DFT results

Q: What does LDA give for Si2CGe [Cm]?
A: The calculated Eg is 0.00 eV.

Q: What does PBEsol give for Pt3AuGa4 [P4/mmm]?
A: The average volume per atom is 15.2 Å^3/atom.

In experiments on ZnS (zincblende, F-43m), the band gap is 3.54 eV (300 K, direct).
Task: estimate the HSE06 result for 15R-ZnS.
Answer: calculated Eg 3.34 eV

Q: What does PBEsol give for Co₄VGe [Pmc2₁] (remark: doubtful: the cells may differ in a second way, such as a distortion that only some of them made, so their differences needn't come from the stated change)?
A: The average volume per atom is 10.9 Å^3/atom.

Q: What does SevenNet-0 (machine-learned potential) give for CaLaCo₄As₄ [P4/mmm]?
A: The lowest Γ-point phonon frequency excluding acoustic modes (imaginary reported as negative) is 40.32 cm-1.

Q: What does r²SCAN give for In₃GaBAs₅ [R3m]?
A: The formation energy from the elements is -0.13 eV per atom.

Task: estimate the TM result for ScAsSb [P4/nmm].
Answer: average volume per atom 21.8 Å^3/atom

Q: What does r²SCAN+D3(BJ) give for W4Se5Te3 [Cm]?
A: The harmonic average of the effective mass of holes over crystal directions is 0.982 m_e.

Task: estimate the r²SCAN result for PdAuCu₃ [C2/c] (shear strain of +1.5% between the [010] and [100] directions).
Answer: average nearest-neighbor distance ⟨dNN⟩ 2.591 Å, minimum distance from Cu to its nearest neighbors 2.537 Å and longest Cu bond length in the first coordination shell 2.819 Å

Task: estimate the r²SCAN+D3(BJ) result for HfTaTeSSe2 [C2/m].
Answer: average DOS within approximately ±0.4 eV of the Fermi level 0.368 states/eV per atom

Q: What does HSE06 give for Pb₅HgSe₆ [C2/m]?
A: The formation energy from the elements is -0.51 eV per atom.

Task: estimate the HSE06 result for rocksaline MgWN₂.
Answer: calculated direct gap Eg,dir 2.444 eV, harmonic average of the effective mass of holes over crystal directions 0.354 m_e, VRH shear modulus G 220.1 GPa, VRH-averaged elastic modulus E 526.1 GPa, elastic tensor component C11 648.4 GPa and elastic tensor component C12 179.0 GPa